Within r2SCAN+rVV10, AlNiCu2 (Pmm2) (constrained to the IrNiCu2 lattice) is found to have an average DOS within approximately ±0.2 eV of the Fermi level of 0.413 states/eV per atom and a mean Fermi velocity ⟨v_F⟩ of 5.861 10⁵ m/s. cesium hexabromotungstate(V) (R-3m) (biaxial ε_∥ = +4.5%, (0001) plane) was studied in HSE06 hybrid DFT (remark: doubtful: the average over energy may be far from the value at the Fermi level itself, and can even change the other way), where its average DOS within approximately ±0.2 eV of the Fermi level equals 0.662 states/eV per atom. Within optB86b-vdW, YbHgSn (P6_3mc) (biaxial ε_∥ = -1%, (0001) plane) (remark: doubtful) is found to have an average DOS within approximately ±0.2 eV of the Fermi level of 0.172 states/eV per atom. Within r2SCAN meta-GGA, Nb2Cr3Co (R-3m) is found to have an average DOS within approximately ±0.2 eV of the Fermi level of 1.513 states/eV per atom, a Hill-averaged shear modulus G_H of 67.39 GPa, a Young's modulus E in the Hill approximation of 185.0 GPa, a C11 of 338.2 GPa, a C12 of 218.9 GPa and a C13 of 168.7 GPa. Within GGA-PBEsol, WC-type ZrSe (P-6m2) is found to have an average DOS within approximately ±0.2 eV of the Fermi level of 0.114 states/eV per atom. SiIn (Cm) (constrained to the SiSn lattice) was studied in r2SCAN-L (remark: doubtful), where its average DOS within approximately ±0.2 eV of the Fermi level equals 0.396 states/eV per atom. Within DFT-LDA, cobalt phosphoselenide (Pmn2_1) is found to have an average DOS within approximately ±0.2 eV of the Fermi level of 0.107 states/eV per atom. Within GGA-PBEsol, Pb2Fe2OS2F2 (I4/mmm) (at 2 GPa) is found to have an average DOS within approximately ±0.2 eV of the Fermi level of 0.517 states/eV per atom and a largest single-site spin moment (m_max) of 2.871 μ_B. GdNiAs (P6_3/mmc) (constrained to the LaNiAs lattice) was studied in PBEsol+SOC, where its average DOS within approximately ±0.2 eV of the Fermi level equals 0.565 states/eV per atom, its largest single-site spin moment (m_max) equals 6.767 μ_B and its largest orbital moment magnitude on any atom equals 0.061 μ_B. ZrAl2Si2 (P-3m1) was studied in r2SCAN-L, where its average DOS within approximately ±0.2 eV of the Fermi level equals 0.251 states/eV per atom. Within WC, Cu3Si (I4/mmm) is found to have an average DOS within approximately ±0.2 eV of the Fermi level of 0.241 states/eV per atom and a mean Fermi velocity ⟨v_F⟩ of 8.822 10⁵ m/s. Within HSE12, rhodium (R-3m) is found to have an average DOS within approximately ±0.2 eV of the Fermi level of 0.739 states/eV per atom and a mean Fermi velocity ⟨v_F⟩ of 6.989 10⁵ m/s. GaAlPN (Pmm2) was studied in GGA-PBEsol, where its average DOS within approximately ±0.2 eV of the Fermi level equals 0.096 states/eV per atom, its Hill-averaged shear modulus G_H equals 64.43 GPa, its Young's modulus E in the Hill approximation equals 164.2 GPa, its ν_H equals 0.275, its empirically estimated Vickers hardness equals 9.728 GPa and its speed of sound (longitudinal, polycrystalline) equals 7.288 km s⁻¹. Re2MoS4Se2 (P-6m2) was studied in DFT-LDA, where its average DOS within approximately ±0.2 eV of the Fermi level equals 0.629 states/eV per atom and its largest single-site spin moment (m_max) equals 0.000 μ_B. Within GGA-PBEsol, Ti4Ga3Hg (I4/mmm) is found to have an average DOS within approximately ±0.2 eV of the Fermi level of 0.761 states/eV per atom, a Hill-averaged shear modulus G_H of 68.06 GPa, a Young's modulus E in the Hill approximation of 173.7 GPa, a C11 of 201.7 GPa, a C12 of 78.83 GPa and a C13 of 103.6 GPa. Within r2SCAN meta-GGA, TiMoVCrC2 (P4mm) is found to have an average DOS within approximately ±0.2 eV of the Fermi level of 0.416 states/eV per atom. SrMg2PtGe (I4mm) was studied in GGA-PBEsol, where its average DOS within approximately ±0.2 eV of the Fermi level equals 0.460 states/eV per atom, its Hill-averaged shear modulus G_H equals 26.91 GPa, its Young's modulus E in the Hill approximation equals 70.43 GPa, its C11 equals 95.35 GPa, its C12 equals 29.97 GPa and its C13 equals 50.82 GPa. Within LDA (VWN), RhPdAs (F-43m) is found to have an average DOS within approximately ±0.2 eV of the Fermi level of 0.611 states/eV per atom and a mean Fermi velocity ⟨v_F⟩ of 4.125 10⁵ m/s. Within vdW-DF3-opt1, YScCu2Ga2 (P-3m1) (at 3 GPa) is found to have an average DOS within approximately ±0.2 eV of the Fermi level of 0.490 states/eV per atom. Zr5Ru3 (P4/mmm) (on the lattice of Ti5Ru3) was studied in GGA-PBEsol, where its average DOS within approximately ±0.2 eV of the Fermi level equals 0.546 states/eV per atom. Within r2SCAN meta-GGA, Ta2NbWSe6 (R3) (remark: doubtful: it relaxed to a cell whose proportions differ from the given one's by over 8%) is found to have an average DOS within approximately ±0.2 eV of the Fermi level of 0.657 states/eV per atom, a C11 of -29.81 GPa, a C12 of 243.6 GPa, a C13 of 117.2 GPa, a C33 of 186.8 GPa and a C44 of 77.08 GPa. Within r2SCAN meta-GGA, MgAu3B (Amm2) (constrained to the MgRh3B lattice) is found to have an average DOS within approximately ±0.2 eV of the Fermi level of 0.437 states/eV per atom, a ħω_p (directional average) of 6.778 eV and a direction-averaged ρλ of 8.918 10⁻¹⁶ Ω m². Sr2Pd3Ge (R-3m) was studied in HSE06 hybrid DFT, where its average DOS within approximately ±0.2 eV of the Fermi level equals 0.334 states/eV per atom. Within MS-PBEl, Hf3C2N (I4/mmm) is found to have an average DOS within approximately ±0.2 eV of the Fermi level of 0.188 states/eV per atom. Within MS-PBEl, CrB-type YCo is found to have an average DOS within approximately ±0.2 eV of the Fermi level of 0.976 states/eV per atom and a mean Fermi velocity ⟨v_F⟩ of 1.800 10⁵ m/s. Y3InN (Pm-3m) (biaxial ε_∥ = +1.5%, (001) plane) was studied in r2SCAN+SOC, where its average DOS within approximately ±0.2 eV of the Fermi level equals 0.411 states/eV per atom, its energy relative to the unstrained structure equals 6.210 meV/atom and its mean in-plane normal stress in the tension-positive convention equals 2.888 GPa. AlB2-type zirconium diboride was studied in SCAN, where its average DOS within approximately ±0.2 eV of the Fermi level equals 0.105 states/eV per atom. Within WC, Zr4NiRu (I422) is found to have an average DOS within approximately ±0.2 eV of the Fermi level of 1.269 states/eV per atom. MnBeGeSiAs4 (I-4) was studied in DFT-LDA, where its average DOS within approximately ±0.2 eV of the Fermi level equals 0.139 states/eV per atom, its spin polarisation of the electronic states near the Fermi level equals -1.53 % and its largest single-site spin moment (m_max) equals 3.887 μ_B. ZrCoNiSi2 (I-4m2) was studied in GGA-PBEsol, where its average DOS within approximately ±0.2 eV of the Fermi level equals 0.700 states/eV per atom, its spin polarisation of the electronic states near the Fermi level equals 11.67 %, its Hill-averaged shear modulus G_H equals 91.02 GPa, its Young's modulus E in the Hill approximation equals 233.6 GPa, its C11 equals 267.0 GPa and its C12 equals 89.39 GPa. Within MS0, WTi2S2Se4 (Cm) is found to have an average DOS within approximately ±0.2 eV of the Fermi level of 0.352 states/eV per atom. bismuth oxytelluride (I4/mmm) (biaxial ε_∥ = +1.6%, (110) plane) was studied in r2SCAN+D4, where its average DOS within approximately ±0.2 eV of the Fermi level equals 0.041 states/eV per atom.